First-principles data

(2×1)-reconstructed Si(001) slab with the remaining surface sites capped by H atoms, reaction F* + H* → HF(g) (recombinative desorption) at the two atoms of one dimer (Si-F and Ge-H), 2.36 nm² cell by transition-state theory on RPBE//r2SCAN+rVV10 (remark: r2SCAN+rVV10 missed its lab check on barriers; the products lie above the transition state) => log₁₀(k/s⁻¹) for barrier crossing at 400 °C -4.1, log₁₀(k/s⁻¹) for barrier crossing at 600 °C -0.1, log₁₀(k/s⁻¹) for barrier crossing at 800 °C 2.4, log₁₀(k/s⁻¹) for barrier crossing at 1000 °C 4.1
wurtzite AlN (P63mc), Na on Al's site by DFT-r2SCAN => nearest-neighbour Na–N distance, charge state -1 2.16 Å, displacement of Na from the lattice site in charge state -1 0.05 Å
V_O + N near the interface of a-SiO2 on a-InGaZnO4 (model 2), 0.5 Å into the amorphous InGaZnO4 from interface 2 by HISS (remark: one site in one model; the defect moves or rebonds away from this site; a lower structure may be missing; includes a wider rearrangement of the stack; not checked against measurements) => E_bind of N (isolated-atom reference, positive = stable against loss of the atom), same charge +2 with and without the atom 1.61 eV, binding energy of N relative to a free N atom (positive if bound), Fermi level at the VBM of amorphous InGaZnO4 2.36 eV, energy released on binding a free N atom, with the Fermi level at mid-gap of amorphous InGaZnO4 1.61 eV
perovskite SrTiO3:La,Al (1 La_Sr + 1 Al_Ti per 4 f.u.), lowest arrangement found, (001) film at -1% biaxial strain, space group P2, pseudocubic axes a ≤ b, single domain at 0 K and fixed strain by DFT (LDA) (remark: the same calculation in r2SCAN+rVV10 missed its lab check; for one orientation of the dopants; r2SCAN+rVV10 missed a lab check of how strain shifts anatase's soft mode; omits the quantum motion that keeps real SrTiO3 non-polar) => induced polarization along the film normal at E = 1 MV/cm (softer bias polarity) 5.02 μC/cm², energy density ∫E dP on charging to 1 MV/cm in the softer of the two out-of-plane directions 2.48 J/cm³
IrAl (Pm-3m), random distribution of Cu on the Al sublattice, 6.1 per 100 lattice sites, or 12% of the Al sites by DFT-PBEsol => root mean square deviation (RMSD) of atomic positions from the lattice sites 0.03 Å, largest principal strain against the perfect crystal at equal volume (in any cell, uncertain by up to 2 points) 0.1 %
gaseous SbOBr, name: bromooxoantimony by ωB97M-V//ωB97X-D3(BJ) => O 2p contribution to the hole orbital after ionisation without geometry relaxation 73 %, Br 4p contribution to the hole orbital after ionisation without geometry relaxation 16 %, Sb 5s contribution to the hole orbital after ionisation without geometry relaxation 5 %, r.m.s. radius of the orbital that loses an electron on vertical ionisation 1.7 Å
amorphous SiO2 with 4.1 OH groups/nm², C atom (in a molecule with no bond to the surface; bonded to 2 H, N and C; one of 2 alike) of intact adsorbed trimethyl(pyrrolidino)silane, coverage 0.69 per nm² by r2SCAN ΔSCF on r2SCAN+rVV10 geometries (remark: not checked against measurements; one small patch, and a learned potential made the glass; the surface is metastable, as it has a lower form; at best metastable, as a reacted form is lower) => core-level C 1s binding-energy shift (relative to C bonded to 2 H, N and C in gaseous SiMe3(NC4H8)) 0.05 eV, initial-state part of the C 1s shift (relative to C bonded to 2 H, N and C in gaseous SiMe3(NC4H8)) 0.85 eV, final-state (screening) part of the C 1s shift (relative to C bonded to 2 H, N and C in gaseous SiMe3(NC4H8)) -0.80 eV
neutral Ti atom interacting with a neutral Ge atom in vacuum, lowest electronic state found, head-on collision, by centre-of-mass energy by scalar-relativistic ωB97M-V (remark: not checked against measurements) => apsis of the collision at 1000 eV 0.530 Å, apsis of the collision at 3000 eV 0.369 Å
3C-gallium phosphide, complex of a vacancy on the phosphorus sublattice and a vacancy on the gallium sublattice, charge -3, spin 1/2, about Cs symmetry, nucleus: Ga with 4 P at 2.35 to 2.37 Å, 3.98 Å from the atom with the most spin by r2SCAN on HSE06 geometries => N↑ − N↓ in the atom's Voronoi cell 0.024 electrons
gaseous InBr3, name: indium tribromide by CCSD(T)//ωB97X-D3(BJ) (remark: not checked against measurements) => vertical IE 10.89 eV, IP_ad 10.27 eV, E(neutral) − E(anion) with both at the neutral equilibrium geometry 1.23 eV, adiabatic electron affinity (AEA) 2.42 eV, vertical electron detachment energy of the anion 3.34 eV
an isolated pair of neutral K and Zr atoms, lowest electronic state found, spin-unrestricted by scalar-relativistic r2SCAN => ⟨S²⟩ at 0.6 Å 3.75, ⟨S²⟩ at 0.7 Å 0.75, ⟨S²⟩ at 0.8 Å 3.76, ⟨S²⟩ at 0.9 Å 3.76, ⟨S²⟩ at 1 Å 3.76, ⟨S²⟩ at 1.1 Å 8.75
InGaZnO4 in the amorphous state, O atom (bonded to 1 In, 1 Ga and 1 Zn; 2.74 Å from the defect) at interstitial H (charge -1; as H on metal; nearest metals In at 1.8 Å, Zn at 2.0 Å, In at 2.2 Å, In at 2.7 Å and Zn at 2.8 Å) by HSE06 on r2SCAN geometries (remark: such values missed their lab check; a learned potential made the glass; usually not the lowest form at this charge) => C_Q(¹⁷O) 5.11 MHz
tungsten disilicide (I4/mmm), random distribution of Ge on the Si sublattice, 5.8 per 100 lattice sites, or 9% of the Si sites by r2SCAN on PBEsol geometries => N(E_F) 0.083 states/(eV atom)
gaseous ZrCl3(NEtMe)⁺, doublet, cation of: trichloro(ethylmethylamido)zirconium by ωB97X-D3(BJ) => Zr–Cl distance (center to ligand) 2.287 Å, Zr–N distance 2.225 Å, smallest Cl–Zr–Cl bond angle 110 °, largest Cl–Zr–Cl bond angle 115 °, Cl-Zr-N bond angle (min.) 102 °, largest Cl–Zr–N bond angle 111 °
P21/c monoclinic phase of ZrO2 with Ga dopants at 6.25% of cation sites and charge-neutralizing O vacancies at 1.56% of sites, clamped to the polar phase's (111) plane at +3% biaxial strain, in its own lowest orientation, one quasi-random Zr30Ga2O63 cell by r2SCAN+rVV10 => average volume per cation 34.19 Å^3, in-plane film stress, averaged over the two in-plane directions (tensile > 0) 0.4 GPa
H/Si(110) (1 ML, one H on each top Si), surface Si atom (bonded to 3 Si, and to Hf of the adsorbate; 0.1 Å above the adsorbate-free surface's top heavy atom) beside the adsorbed product of the step Si-H* + HfCl4 → Si-HfCl3* + HCl, coverage 0.80 per nm² by PBEsol ΔSCF on r2SCAN+rVV10 geometries (remark: its lab check passed, but had no case like this; the product may have lower forms) => BE(Si 2p3/2) relative to E_vac of the surface prior to adsorption (single-line experimental calibration) 103.86 eV, Si 2p3/2 core-level shift with respect to the substrate line -0.17 eV